Simulation summary

| Compound | Symmetry | System | Method | Remark | Result |
|---|---|---|---|---|---|
| InNa4Br5 | I4/m | (100) face, d_slab = 9.6 Å | hybrid DFT (HSE06) | - | ionisation energy 5.36 eV |
| ordered Si0.5Ge0.25Sn0.25 | Fmm2 | (110) face, 13.0 Å slab, dangling bonds saturated with H | mTASK | - | ionisation energy 4.52 eV |
| AlIn2Sr2 | C2/m | neutral H_i, 30 atoms per supercell, pure elements as reference | r2SCAN+SOC | doubtful: it includes the strain energy of another functional's geometry | formation energy -0.25 eV |
| D03 Fe3Ga | Fm-3m | Cu substituting for Fe (next to 8 Fe), 1 in 24 | DFT (PBEsol) | - | substitution energy 0.49 eV |